DFT results

RhMn2Ti3 in P4/mmm by r²SCAN → (ρλ)_max (worst transport axis) 24.5 ×10⁻¹⁶ Ω m², spin polarization of the current -19 %
Ba3SiSe5 in Pnma by r2SCAN+rVV10 → electron band mass 0.89 m₀
BaCaPtO3 in C2/m by r²SCAN → electron mass parallel to the b-axis 0.15 m₀, electron effective mass along a direction 20° from [101] 22 m₀, electron effective mass along a direction 13° from [10−1] 40 m₀
Np2ThTl3Te6 in C2/m by r2SCAN+rVV10 → DOS at the Fermi level 0.35 per eV per atom
Zn3Rh2La in P6/mmm by r²SCAN → ε2 at 0.5 eV excluding the intraband (Drude) term 45, ε2 at 0.75 eV excluding the intraband (Drude) term 44, ε2 at 1 eV excluding the intraband (Drude) term 47, ε2 at 1.25 eV excluding the intraband (Drude) term 30, ε2 at 1.5 eV excluding the intraband (Drude) term 24, ε2 at 2 eV excluding the intraband (Drude) term 15
GaIr4Nb3 in P4/mmm by r²SCAN → elastic constant C11 438 GPa, elastic constant C12 163 GPa, elastic constant C13 201 GPa, elastic constant C33 434 GPa, elastic constant C44 135 GPa, elastic constant C66 74.5 GPa
RaIF in P4/nmm by r2SCAN+rVV10 → E_f -3.17 eV per atom
Zn4Mg2Ba3 in C2/m by r²SCAN → R at λ = 450 nm 51 %, R at λ = 550 nm 50 %, R at λ = 633 nm 63 %, R at λ = 650 nm 64 %
BiMnMg14 in P-6m2 by r²SCAN → d(log moment)/d(log volume) 0.28, bulk modulus (K) 41.2 GPa
CsZnI3 in Cmc21 by r2SCAN+rVV10 → closest Zn–I contact distance 2.58 Å, closest Cs–I contact distance 3.94 Å
ThCu2In in P63/mmc by r²SCAN → (ρλ)_max (worst transport axis) 19.6 ×10⁻¹⁶ Ω m²
TcTaSi in P-62m by r²SCAN → E_f -0.66 eV per atom
TlSnS2O8 in R-3 by r2SCAN shifted to the HSE06 gap → long-wavelength index of refraction 1.85, optical permittivity ε_opt 3.43, index of refraction n for 589 nm light 1.87, long-wavelength refractive-index anisotropy 0.045, birefringence at 589 nm 0.009, photon energy hν at the 1 per micron onset of direct absorption 1.41 eV
La3Pt2In3 in P-62m by r²SCAN → n(In 5s) per atom summed over filled states 1.2, centroid of the occupied In 5s PDOS (EF = 0) -5.27 eV, n(In 5p) per atom summed over filled states 2.0, centroid of the occupied In 5p PDOS (EF = 0) -1.97 eV
Al3AgBa2Ge4 in P-4m2 by r²SCAN → average interband dielectric loss factor ε″ over the 800–2500 nm band 19
Ho2C3O9 in I213 by r²SCAN → electron band mass 4.90 m₀
CrNdOS2 in C2/m by r²SCAN → shear modulus 63.3 GPa, elastic modulus 161 GPa, Poisson's ratio 0.27, mass per unit volume 5.44 g/cm3, bulk modulus (K) 115 GPa, Ranganathan–Ostoja-Starzewski anisotropy index 0.07
La2Rh2Ge in C2/c by r²SCAN (remark: metallic, and in good metals electrons carry most of the heat) → carrier thermal conductivity LσT at 300 K calculated with PBEsol 5.2 W/(m·K), ratio of bulk modulus to shear modulus 4.02, longitudinal sound velocity 3.85 km/s, sound velocity vT (shear mode) 1.67 km/s, vm 1.88 km/s, θ_Debye 200 K, theoretical minimum κL 0.51 W/(m·K)
AlAu6Pd in Amm2 by r²SCAN → ωp 5.98 eV, vF,rms 9.02 ×10⁵ m/s, ρλ 13.2 ×10⁻¹⁶ Ω m², minimum plasma energy ħω_p 5.64 eV, largest principal plasma frequency 6.58 eV, ρλ along the most favorable axis 11.4 ×10⁻¹⁶ Ω m²
Zn3Rh2Ba in Cmcm by r²SCAN → hyperbolic window width 0.00 eV, average interband dielectric loss factor ε″ over the 800–2500 nm band 41
BaSrCuTe3 in Cmcm by r2SCAN+rVV10 → absorption cross section per unit volume of a small sphere in water from 400 to 700 nm 2.4 μm²/μm³, absorption cross section per unit volume of a small sphere in water from 700 to 1350 nm 14 μm²/μm³
PuFeF5 in C2/c by r2SCAN+U → average volume per atom 16.3 Å³ per atom
Rb3Li2AuF9 in P-3m1 by r²SCAN → computed smallest direct band-gap energy Eg,dir 0.69 eV, computed band-gap energy (incl. SOC) 0.66 eV
Sr2CuAg in Amm2 by r²SCAN → (ρλ)_max (worst transport axis) 24.1 ×10⁻¹⁶ Ω m²
C4H4BrCsN2O3 in P21/c by r2SCAN+rVV10 → n(Cs 5p) per atom summed over filled states 6.0, VBM-referenced center of mass of the occupied Cs 5p partial DOS -6.18 eV, n(C 2p) per atom summed over filled states 2.1, VBM-referenced center of mass of the occupied C 2p partial DOS -6.46 eV, n(O 2p) per atom summed over filled states 4.6, VBM-referenced center of mass of the occupied O 2p partial DOS -3.64 eV
Rh9HfSc2 in P4/mmm by r²SCAN → average net Bader charge per Sc atom 1.61 e, average net Bader charge per Hf atom 1.80 e, average net Bader charge per Rh atom -0.56 e
Ba2Ag4Sn5 in Immm by r²SCAN → (ρλ)_max (worst transport axis) 30.0 ×10⁻¹⁶ Ω m²
SrP2O6 in P-1 by r²SCAN → average net Bader charge per Sr atom 1.73 e, average net Bader charge per P atom 3.87 e, average net Bader charge per O atom -1.58 e
GaRbI2 in R-3m by r2SCAN + spin-orbit coupling → magnitude of the valence-band spin splitting 0.00 meV, valence-band spin-splitting constant 0.00 eV Å, conduction-electron spin splitting 0.00 meV, conduction-band spin-splitting constant α 0.00 eV Å
UInLiCl6 in P-31c by r2SCAN+U → average net Bader charge per Li atom 0.92 e, average net Bader charge per In atom 0.86 e, average net Bader charge per U atom 2.44 e, average net Bader charge per Cl atom -0.70 e
LaCe2O4I in P4/mmm by r2SCAN+U → n(Ce 4f) per atom summed over filled states 1.2, VBM-referenced center of mass of the occupied Ce 4f partial DOS -0.57 eV, n(O 2p) per atom summed over filled states 4.7, VBM-referenced center of mass of the occupied O 2p partial DOS -3.94 eV, n(I 5p) per atom summed over filled states 5.4, VBM-referenced center of mass of the occupied I 5p partial DOS -4.53 eV
HgCd2S3 in Cc by HSE → computed smallest direct band-gap energy Eg,dir 1.52 eV, computed band-gap energy (incl. SOC) 1.51 eV, computed spin-orbit-corrected direct band-gap energy 1.51 eV